DFT results

r2SCAN meta-GGA run on Zr2(PO4)2(SO4) [Cc] finished: stiffness matrix element C44 = 44.9 GPa, stiffness matrix element C55 = 44.4 GPa, stiffness matrix element C66 = 41.8 GPa, stiffness matrix element C15 = -0.3 GPa, stiffness matrix element C25 = -16.7 GPa, stiffness matrix element C35 = -9.6 GPa
r2SCAN and HSE06 run on Cu2Mg3(PO4)3 [C2/c] finished: low-frequency dielectric constant = 6
r2SCAN meta-GGA run on CsH2PO2 (caesium hypophosphite) [#62], O 1s core level, reference: IrO2, in space group 136 finished: BE relative to the VBM = 528.82 eV, core-level ΔEb = -1.18 eV, initial-state contribution to the core-level shift = -4.09 eV, final-state contribution to the CLS = 2.92 eV
r2SCAN meta-GGA run on In6WO12 [R-3] finished: dE_g/dT at room temperature = -1.04 meV/K, zero-point renormalisation (ZPR) of Eg = -552 meV, band-gap renormalisation ΔEg at room temperature = -737 meV, Eg(300 K) − Eg(0 K) = -185 meV, average high-frequency dielectric constant ε∞ = 4.80
r2SCAN meta-GGA run on Mg3BN3 (magnesium boronitride) [#123] finished: thermal pressure slope ∂Pth/∂T along a at room temperature = 4.7 MPa/K, thermal pressure coefficient along the b axis at room temperature = 4.7 MPa/K, thermal pressure coefficient along the c axis at room temperature = 2.7 MPa/K
r2SCAN meta-GGA run on La2GaP [Cmcm] finished: maximum phonon energy = 32 meV
r2SCAN meta-GGA run on Na2BaAl4Si4O16 [#45], at 600 K finished: frequency at 50% cumulative lattice thermal conductivity for 100 nm grains = 60 cm⁻¹, frequency at 90% cumulative lattice thermal conductivity for 100 nm grains = 429 cm⁻¹
r2SCAN meta-GGA run on Ca2BiO2(AsO4) [Cmc21] finished: average Ca vibrational frequency ωav = 213 cm⁻¹, average Bi vibrational frequency ωav = 115 cm⁻¹, average As vibrational frequency ωav = 324 cm⁻¹, average O vibrational frequency ωav = 418 cm⁻¹
r2SCAN meta-GGA run on Nb2SbO7F [#65] finished: heat of formation = -2.5 eV/atom
r2SCAN + SOC run on CaTaO2N (calcium tantalum oxynitride) [#26], free holes finished: (PF/τ)_max (300 K) = 23 ×10¹⁰ W/(m K² s), (PF/τ)_max (600 K) = 38 ×10¹⁰ W/(m K² s), (PF/τ)_max (900 K) = 52 ×10¹⁰ W/(m K² s)
r2SCAN and r2SCAN+rVV10 run on MgCdSe2 [#156] finished: maximum polar-mode LO frequency ωLO = 317 cm⁻¹
HSE06 + SOC run on half-Heusler LiGaSi finished: carrier concentration n = p in the undoped material at room temperature = 4.7e+14 cm^-3, carrier concentration n = p in the undoped material at 600 K = 2.9e+17 cm^-3, carrier concentration n = p in the undoped material at 900 K = 3.3e+18 cm^-3